Q: What does DFT (r2SCAN) give for Pt₂Pd₄Ge₃ [Amm2, No. 38]?
A: The volume per atom is 15.2 A^3/atom.

Task: estimate the SCAN result for Ga₂PdRhTi₂ [P6̄m2, No. 187].
Answer: volume per atom 14.5 A^3/atom

Q: What does DFT (r2SCAN) give for MgAuCsTe₂ [Cmme, No. 67] (ε_biax = +3% in the (010) plane, all other strains zero)?
A: The calculated Eg is 2.51 eV.

Task: estimate the MACE-MPA-0 (machine-learned potential) result for TaK₃SeTe₃ [R3m, No. 160] (uniaxial [11̄00] strain of +2.4%, laterally clamped).
Answer: lowest optical phonon frequency at Γ (imaginary shown as negative) 41.82 1/cm

Task: estimate the hybrid DFT (HSE06) result for Al₃Ni₈B [P422, No. 89].
Answer: elastic tensor component C33 220.7 GPa, elastic tensor component C44 33.03 GPa, polycrystalline Poisson's ratio ν (Hill average) 0.372, speed of sound (longitudinal, polycrystalline) 5.655 km/s, transverse sound velocity vt of the polycrystalline aggregate 2.556 km/s and Debye temperature (elastic) 384.7 K

Task: estimate the r2SCAN+SOC result for MgZrRh [P4/nmm].
Answer: volume per atom 18.2 A^3/atom

Q: What does DFT (PBEsol) give for In₂Ga₄N₂SbAs₃ [P1, No. 1]?
A: The bulk modulus B is 80 GPa.

Task: estimate the DFT (PBEsol) result for CrTi₂ [Cmcm, No. 63] (uniaxially strained by +2.4% along [010]).
Answer: D(E) averaged from about 0.2 eV below to about 0.2 eV above EF 1.528 states/eV per atom, strain energy 3.294 meV/atom and stress along the uniaxial loading direction (positive for tension) 2.357 GPa